Computed values

monoclinic iron oxide Fe2O5 [C2/m, No. 12] was studied in HSE03 (remark: not the ground state), where its DOS near EF (about ±0.2 eV) equals 0.161 states/eV per atom, its spin polarization near EF equals 9.91 % and its largest single-site spin moment (m_max) equals 2.836 Bohr magnetons.
orthorhombic WCo intermetallic [Pmma, No. 51] (+1.5% biaxial strain in the (001) plane) was studied in LDA, where its DOS near EF (about ±0.2 eV) equals 0.858 states/eV per atom, its mean Fermi speed equals 3.740 10⁵ m/s, its elastic strain energy equals 11.36 meV per atom and its mean biaxial stress (tension positive) equals 8.990 GPa.
Z phase (NbCrN) (+3% shear strain between [100] and [001]) was studied in SOGGA, where its DOS near EF (about ±0.2 eV) equals 0.373 states/eV per atom, its elastic strain energy equals 4.037 meV per atom and its σ_shear equals 3.951 GPa.
Within r2SCAN, orthorhombic copper bismuth telluride CuBiTe [Pmn2_1, No. 31] (remark: doubtful) is found to have a DOS near EF (about ±0.2 eV) of 0.302 states/eV per atom.
Al5Sn [Cmmm] (on the lattice of Al5Ge) was studied in WC, where its DOS near EF (about ±0.2 eV) equals 0.392 states/eV per atom.
monoclinic strontium lanthanum oxide SrLaO4 [Cm, No. 8] (+2.25% biaxial strain in the (100) plane) was studied in SOGGA (remark: doubtful: the average over energy may be far from the value at the Fermi level itself, and can even change the other way), where its DOS near EF (about ±0.2 eV) equals 1.093 states/eV per atom.
Within MS-B86bl, Cu3AlS4 [I-42m] is found to have a DOS near EF (about ±0.2 eV) of 0.725 states/eV per atom.
Within LDA, tetragonal In2NAs [P-4m2, No. 115] (-2.4% biaxial strain in the (001) plane) is found to have a DOS near EF (about ±0.2 eV) of 0.235 states/eV per atom, a mean Fermi speed of 3.238 10⁵ m/s, an elastic strain energy of 8.051 meV per atom and a mean biaxial stress (tension positive) of -2.444 GPa.
Within PBEsol, monoclinic lithium sulfide LiS8 [C2, No. 5] is found to have a DOS near EF (about ±0.2 eV) of 0.249 states/eV per atom.
Within WC, tetragonal Pt2AuCu3 intermetallic [P4/mmm, No. 123] (remark: doubtful: the average over energy may be far from the value at the Fermi level itself, and can even change the other way) is found to have a DOS near EF (about ±0.2 eV) of 0.419 states/eV per atom.
tetragonal lanthanum nickel phosphide LaNi2P2 [I4/mmm, No. 139] (+2% biaxial strain in the (001) plane, other dimensions held) was studied in LDA, where its DOS near EF (about ±0.2 eV) equals 0.374 states/eV per atom, its elastic strain energy equals 13.24 meV per atom and its mean biaxial stress (tension positive) equals 6.724 GPa.
AgCuZnAl [F-43m] was studied in r2SCAN, where its DOS near EF (about ±0.2 eV) equals 0.171 states/eV per atom and its mean Fermi speed equals 15.08 10⁵ m/s.
tetragonal zirconium tantalum molybdenum germanide ZrTaMo2Ge2 [P4mm, No. 99] was studied in r²SCAN-L, where its DOS near EF (about ±0.2 eV) equals 0.722 states/eV per atom.
Within HSE06, tetragonal Ti2W intermetallic [I4/mmm, No. 139] is found to have a DOS near EF (about ±0.2 eV) of 1.078 states/eV per atom and a mean Fermi speed of 4.003 10⁵ m/s.
orthorhombic Ta5Ru intermetallic [Cmmm, No. 65] (+4.5% uniaxial strain along [100]) was studied in r²SCAN+SOC, where its DOS near EF (about ±0.2 eV) equals 0.741 states/eV per atom.
YPtP [P-6m2] was studied in MS0, where its DOS near EF (about ±0.2 eV) equals 0.350 states/eV per atom and its mean Fermi speed equals 5.902 10⁵ m/s.
Within MS-B86bl, tetragonal yttrium zirconium nitride YZr2N3 [I4/mmm, No. 139] (-1% biaxial strain in the (001) plane) is found to have a DOS near EF (about ±0.2 eV) of 0.255 states/eV per atom, an elastic strain energy of 4.635 meV per atom and a mean biaxial stress (tension positive) of -5.398 GPa.
Within WC, trigonal Si5C [P3m1, No. 156] is found to have a DOS near EF (about ±0.2 eV) of 0.135 states/eV per atom.
tetragonal TaFeIr2 intermetallic [I-4m2, No. 119] was studied in HSE06 (remark: not the ground state), where its DOS near EF (about ±0.2 eV) equals 0.265 states/eV per atom, its spin polarization near EF equals -12.80 % and its largest single-site spin moment (m_max) equals 3.423 Bohr magnetons.
cubic TiMo2V intermetallic [F-43m, No. 216] was studied in LDA, where its DOS near EF (about ±0.2 eV) equals 1.305 states/eV per atom, its mean Fermi speed equals 4.333 10⁵ m/s, its ħω_p (directional average) equals 7.244 eV and its orientationally averaged ρλ figure of merit equals 4.871 10⁻¹⁶ Ω m².
hexagonal scandium rhodium boride ScRh3B2 [P6/mmm, No. 191] (on the lattice of YRh3B2) was studied in SOGGA, where its DOS near EF (about ±0.2 eV) equals 0.406 states/eV per atom.
rhombohedral NiGeSb [R-3m, No. 166] was studied in LDA, where its DOS near EF (about ±0.2 eV) equals 0.333 states/eV per atom.
hexagonal VZn2 intermetallic [P6/mmm, No. 191] was studied in PBEsol (remark: not the ground state; doubtful), where its DOS near EF (about ±0.2 eV) equals 0.814 states/eV per atom, its mean Fermi speed equals 2.014 10⁵ m/s, its Hill-averaged shear modulus GH equals 94.44 GPa, its Young's modulus E in the Hill approximation equals 232.1 GPa, its c11 equals 274.2 GPa and its c12 equals 98.51 GPa.
GaP [P63/mmc] (at 2 GPa) was studied in optB88-vdW, where its DOS near EF (about ±0.2 eV) equals 0.396 states/eV per atom and its mean Fermi speed equals 7.322 10⁵ m/s.
cubic Ti2WZn intermetallic [Fm-3m, No. 225] was studied in PBEsol, where its DOS near EF (about ±0.2 eV) equals 0.953 states/eV per atom, its mean Fermi speed equals 3.066 10⁵ m/s, its Hill-averaged shear modulus GH equals 52.37 GPa, its Young's modulus E in the Hill approximation equals 142.2 GPa, its ħω_p (directional average) equals 4.284 eV and its orientationally averaged ρλ figure of merit equals 8.539 10⁻¹⁶ Ω m².
BaCd2PtSi [I4mm] was studied in r2SCAN, where its DOS near EF (about ±0.2 eV) equals 0.393 states/eV per atom, its ħω_p (directional average) equals 4.214 eV, its unscreened plasma energy in the basal plane equals 3.466 eV, its c-axis unscreened plasma energy equals 5.408 eV, its orientationally averaged ρλ figure of merit equals 20.87 10⁻¹⁶ Ω m² and its (ρλ)_ab equals 26.94 10⁻¹⁶ Ω m².
Within PBEsol, hexagonal scandium hafnium nitride ScHfN [P-6m2, No. 187] is found to have a DOS near EF (about ±0.2 eV) of 0.373 states/eV per atom, a Hill-averaged shear modulus GH of 81.61 GPa, a Young's modulus E in the Hill approximation of 204.1 GPa, a c11 of 318.5 GPa, a c12 of 85.42 GPa and a c13 of 48.49 GPa.
orthorhombic WPt2 intermetallic [Immm, No. 71] (+1% biaxial strain in the (001) plane) was studied in PBEsol+SOC, where its DOS near EF (about ±0.2 eV) equals 0.570 states/eV per atom and its mean Fermi speed equals 5.189 10⁵ m/s.
Ta2AlC [R-3m] was studied in r²SCAN+D3(BJ), where its DOS near EF (about ±0.2 eV) equals 0.649 states/eV per atom and its mean Fermi speed equals 4.241 10⁵ m/s.
Within AM05, orthorhombic tantalum zirconium carbide TaZrC2 [Pmmn, No. 59] (on the lattice of TaNbC2) is found to have a DOS near EF (about ±0.2 eV) of 0.264 states/eV per atom.
Within HISS, rhombohedral Ga3AlN3Sb [R3m, No. 160] (remark: doubtful) is found to have a DOS near EF (about ±0.2 eV) of 0.102 states/eV per atom.
Within r2SCAN, tetragonal TiRuCN [I-4m2, No. 119] is found to have a DOS near EF (about ±0.2 eV) of 0.658 states/eV per atom.